Calculated properties

## Au₂Ag₈InSn (space group No. 2)
BLYP results
remark: doubtful: it includes the strain energy of another functional's geometry
ΔE_mix vs. C2/m AuAg₄In and C2/m AuAg₄Sn: 1.665 meV per atom